Formula & Space group & Method & Computed largest spacing between adjacent energy levels near the Fermi level [eV] & Computed energy of the lowest unoccupied state relative to the highest occupied state [eV] \\
\hline
GaAl5P3As3 & P3m1 & B3LYP & 2.534 & 2.534 \\